Calculated properties

crystal, space group, case, theory, remark, result, experimental value
hexagonal BaBi, "P-62m, hexagonal", -, AK13, -, harmonic mean of the directional hole effective masses 0.866 m₀, -
hexagonal SrSn3O4, "P-62c, hexagonal", -, MACE-MPA-0 (machine-learned potential), -, formation energy per atom -1.80 eV per atom, -
K3O4Br, I4/mmm, -, HSEsol, -, atomic volume 21.8 Å^3/atom, -
Rb2Na3LiH6, C2, -, r2SCAN+D3(BJ), -, harmonic mean of the directional hole effective masses 1.257 m₀; highest zone-center phonon frequency of the computed cell 1047 cm⁻¹, -
monoclinic CdZn5STe5, "Cm, monoclinic", -, HSE06, -, atomic volume 28.3 Å^3/atom, -
tetragonal TiRhZn, "P4mm, tetragonal", -, PBEsol+DMFT, -, largest long-lived d-shell local moment in the paramagnetic state 0.333 μB; max. d-shell μ_inst 1.677 μB; QP mass enhancement 1.285, -
Cd3ZnSe3Te, Pm, -2.4% biaxial strain in the (010) plane, r²SCAN, -, strain-induced change in total energy 7.499 meV/atom; mean in-plane stress σ∥ (positive = tensile) -1.684 GPa, -
tetragonal ordered Hg0.2Zn0.8Te, "I-4m2, tetragonal", at 6 GPa, TM, -, atomic volume 26.5 Å^3/atom, -
tetragonal KCdF2Br, "P4/mmm, tetragonal", -, r²SCAN, -, average electron effective mass 0.37 m₀, -
CSi3, P-6m2, -, rMS-RPBEl, -, atomic volume 15.0 Å^3/atom, -
V3ReW2P6, P-31m, -, SOGGA, -, electronic density of states near the Fermi level (within about 0.4 eV) 0.424 states/eV per atom; ΔH_mix relative to VWP2 (P-3m1) and VReP2 (P-3m1) -8.474 meV/atom, -
monoclinic stannic oxide, "C2/m, monoclinic", -, LDA, doubtful: it includes the strain energy of another functional's geometry, formation energy per atom -1.99 eV per atom, "SnO2 (rutile, P42/mnm): formation enthalpy = -138.8 kcal/mol"